DFT results

According to MACE-MPA-0 (machine-learned potential), O substituting for N in w-BN (P63mc) (1 in 18) has a substitution energy E$_{sub}$ of -0.56 eV.

According to MACE-MPA-0 (machine-learned potential), a Sb-for-S substitution (next to 3 W) in hexagonal WNbS$_{4}$ (P$\bar{6}$m2, No. 187) (1 in every 16 substituted) (remark: doubtful: it includes the strain energy of another functional's geometry) has a substitution energy E$_{sub}$ of 1.99 eV.

At the PET-OMat-S (machine-learned potential) level, a Cd-for-Zn substitution in monoclinic ZnN$_{2}$H$_{4}$Se (P2$_{1}$, No. 4) (1 in every 4 substituted) shows a substitution energy E$_{sub}$ of 0.41 eV.

At the r²SCAN level, a P-for-S substitution (6-fold site) in orthorhombic FeCsS$_{2}$ (Imm2, No. 44) (1 in every 16 substituted) shows a substitution energy E$_{sub}$ of 2.30 eV.

At the GGA-PBE level, S substituting for N (site 1 of 8) in GeSi5N8 (Pm) (1 in 24) (remark: doubtful: it includes the strain energy of another functional's geometry) shows a substitution energy E$_{sub}$ of 5.39 eV.

At the PET-OMat-S+D3(BJ) (machine-learned potential) level, a Cl-for-Br substitution (next to 3 Pb) in trigonal SnPb$_{2}$Br$_{2}$I$_{4}$ (P3m1, No. 156) (1 in every 8 substituted) shows a substitution energy E$_{sub}$ of -0.32 eV.

According to GGA-PBE, a Sb-for-Sn substitution in trigonal SnGe$_{5}$Si$_{2}$ (P3m1, No. 156) (1 in every 4 substituted) has a substitution energy E$_{sub}$ of 0.45 eV.

According to PET-MAD-S 1.6+D3(BJ) (machine-learned potential), Ge substituting for Sb in CsRbAgSbCl6 (F-43m) (1 in 4) has a substitution energy E$_{sub}$ of 0.10 eV.

According to PET-MAD-S 1.6 (machine-learned potential), a vanadium-for-W substitution in tetragonal tungsten silicide (I4/mmm, No. 139) (1 in every 9 substituted) has a substitution energy E$_{sub}$ of -0.37 eV.

According to MACE-MPA-0 (machine-learned potential), a Mn-for-Sc substitution (site 2 of 2) in tetragonal SnAu$_{2}$Sc$_{2}$Ge (P$\bar{4}$m2, No. 115) (1 in every 8 substituted) has a substitution energy E$_{sub}$ of 2.35 eV.

According to r2SCAN+D3(BJ)-ATM, a N-for-O substitution (next to 2 Ta) in monoclinic NbTaO$_{5}$ (Pm, No. 6) (1 in every 20 substituted) (remark: doubtful: it includes the strain energy of another functional's geometry) has a substitution energy E$_{sub}$ of 5.28 eV.

According to GGA-PBE, a Ge-for-As substitution in orthorhombic Ga$_{4}$P$_{2}$AsSb (Amm2, No. 38) (1 in every 4 substituted) has a substitution energy E$_{sub}$ of 0.88 eV.

At the vdW-DF-cx level, a substitutional Au impurity in cubic Ag (metallic silver) (Fm$\bar{3}$m, No. 225) (1 in every 27 substituted) (remark: doubtful: it includes the strain energy of another functional's geometry) shows a substitution energy E$_{sub}$ of -0.18 eV.

At the MACE-MPA-0 (machine-learned potential) level, a S-for-Br substitution in tetragonal Cs$_{2}$PdBr$_{4}$ (cesium tetrabromopalladate) (P4/mmm, No. 123) (1 in every 16 substituted) shows a substitution energy E$_{sub}$ of 1.89 eV.

According to GGA-PBE, Ta substituting for W in WReO6 (Fm-3m) (1 in 4) (remark: doubtful) has a substitution energy E$_{sub}$ of -1.52 eV.

At the GGA-PBE level, a C-for-Ge substitution (site 1 of 3) in tetragonal PbSi$_{4}$Ge$_{5}$ (I$\bar{4}$m2, No. 119) (1 in every 25 substituted) shows a substitution energy E$_{sub}$ of 1.63 eV.

According to LDA, a Zn-for-Al substitution (11-fold site) in trigonal Al$_{3}$Cu$_{2}$ (P$\bar{3}$m1, No. 164) (biaxial ε$_{∥}$ = +1.6% on (0001), doping level 1/27) (remark: doubtful: it includes the strain energy of another functional's geometry) has a substitution energy E$_{sub}$ of -0.08 eV.

According to r²SCAN, Zn substituting for Co (next to 2 Co, 2 Pt and 6 Si) in Co2PtPdSi4 (Pm) (1 in 8) has a substitution energy E$_{sub}$ of 1.98 eV.

At the r²SCAN level, a S-for-Br substitution in a sheet of Y$_{2}$C$_{2}$IBr (1 in every 4 substituted) (remark: doubtful: it includes the strain energy of another functional's geometry) shows a substitution energy E$_{sub}$ of 0.56 eV.

According to MACE-MPA-0 (machine-learned potential), a Mn-for-Al substitution in CsCl-type RhAl (1 in every 16 substituted) has a substitution energy E$_{sub}$ of 1.38 eV.

According to PET-MAD-S 1.6+D3(BJ) (machine-learned potential), a Cl-for-S substitution in 2H-stannic sulfide (biaxial ε$_{∥}$ = +1.6% on (0001), doping level 1/18) has a substitution energy E$_{sub}$ of -0.94 eV.

According to r²SCAN, a Sb-for-Pb substitution in laurionite (HPbOCl) (1 in every 8 substituted) (remark: doubtful: it includes the strain energy of another functional's geometry) has a substitution energy E$_{sub}$ of 2.12 eV.

According to GGA-PBE, a Ge-for-Ga substitution in trigonal GaBP$_{2}$ (P3m1, No. 156) (1 in every 9 substituted) (remark: doubtful: it includes the strain energy of another functional's geometry) has a substitution energy E$_{sub}$ of 1.30 eV.

According to LDA, Sb substituting for Si in β-tin Si (I41/amd) (1 in 48) has a substitution energy E$_{sub}$ of 0.70 eV.

At the AM05 level, As substituting for Ge (site 3 of 4) in SnSi3Ge4 (P3m1) (1 in 16) (remark: doubtful: it includes the strain energy of another functional's geometry) shows a substitution energy E$_{sub}$ of 0.46 eV.

At the r²SCAN level, a Se-for-C substitution in rhombohedral TaTiCN (R3m, No. 160) (1 in every 7 substituted) shows a substitution energy E$_{sub}$ of 3.48 eV.

According to PET-OMat-S (machine-learned potential), a Fe-for-Ir substitution in A15 IrV$_{3}$ (1 in every 8 substituted) has a substitution energy E$_{sub}$ of 1.37 eV.

At the r²SCAN level, a F-for-C substitution (site 2 of 2) in trigonal MoTiCN (P3m1, No. 156) (1 in every 8 substituted) shows a substitution energy E$_{sub}$ of -2.71 eV.

At the MS2 level, a Na-for-Li substitution in tetragonal Ti$_{2}$LiO$_{4}$ (I4$_{1}$/amd, No. 141) (1 in every 4 substituted) (remark: doubtful: it includes the strain energy of another functional's geometry) shows a substitution energy E$_{sub}$ of 0.91 eV.

According to r²SCAN, an Al-for-Pt substitution in tetragonal Ni$_{4}$Pd$_{2}$PtFe (P4mm, No. 99) (1 in every 4 substituted) has a substitution energy E$_{sub}$ of -1.48 eV.

At the GGA-PBEsol level, a N-for-O substitution (site 3 of 3) in orthorhombic Nb$_{2}$O$_{5}$ (diniobium pentoxide) (Pbam, No. 55) (1 in every 20 substituted) shows a substitution energy E$_{sub}$ of 4.97 eV.

According to GGA-PBEsol, a Sn-for-As substitution (next to 3 Ga and 1 In) in trigonal GaIn$_{2}$SbAs$_{2}$ (P3m1, No. 156) (1 in every 8 substituted) has a substitution energy E$_{sub}$ of 0.53 eV.